Calculated properties

r2SCAN+rVV10 predicts that the lanthanum manganese copper antimonide La$_{16}$MnCu$_{15}$Sb$_{32}$ (space group No. 121) (remark: the magnetic order is undecided) has a max. atomic moment of 3.98 μ_B, a saturation magnetisation μ_0M_s of 0.00 T, an abs(P(E$_{F}$)) of 0.00 % and an E(lowest non-FM order) − E(FM) of -1 meV per magnetic atom.
r2SCAN+rVV10 gives the potassium barium oxide KBa$_{4}$O$_{5}$ (space group No. 71) (remark: the magnetic order is undecided) a max. atomic moment of 0.23 μ_B, a saturation magnetisation μ_0M_s of 0.06 T, an abs(P(E$_{F}$)) of 97 % and an E(lowest non-FM order) − E(FM) of 0.0 meV per magnetic atom.
r²SCAN gives the scandium zirconium oxide Sc$_{3}$ZrO (space group No. 194) a max. atomic moment of 0.64 μ_B, a saturation magnetisation μ_0M_s of 0.00 T, an abs(P(E$_{F}$)) of 0.00 % and an E(lowest non-FM order) − E(FM) of -41.2 meV per magnetic atom.
r²SCAN gives MnPd5 (space group Cmmm) (remark: the magnetic order is undecided) a max. atomic moment of 4.18 μ_B, a saturation magnetisation μ_0M_s of 0.72 T, an abs(P(E$_{F}$)) of 27 % and an E(lowest non-FM order) − E(FM) of 3.3 meV per magnetic atom.
r2SCAN+U predicts that Ni$_{7}$CdGe$_{12}$O$_{32}$ (space group No. 8) (remark: the magnetic order is undecided) has a max. atomic moment of 1.70 μ_B, a saturation magnetisation μ_0M_s of 0.04 T and an E(lowest non-FM order) − E(FM) of -2 meV per magnetic atom.
r2SCAN+U predicts that Ba3Fe2TiO8 (space group Ama2) has a max. atomic moment of 3.74 μ_B, a saturation magnetisation μ_0M_s of 0.00 T and an E(lowest non-FM order) − E(FM) of -24 meV per magnetic atom.
r²SCAN gives the lithium nickel aluminum oxide Li$_{2}$Ni$_{3}$AlO$_{6}$ (space group No. 5) a max. atomic moment of 1.60 μ_B, a saturation magnetisation μ_0M_s of 0.00 T and an E(lowest non-FM order) − E(FM) of -89 meV per magnetic atom.
r²SCAN predicts that FeRh4Si2 (space group Pnma) has a max. atomic moment of 3.12 μ_B, a saturation magnetisation μ_0M_s of 0.50 T, an abs(P(E$_{F}$)) of 14 % and an E(lowest non-FM order) − E(FM) of 13 meV per magnetic atom.